Within rMGGAC, yttrium at a substitutional site in rhombohedral Sb (6.25% Y) is found to have a density of states within about 0.4 eV of the Fermi level of 0.106 states/eV per atom.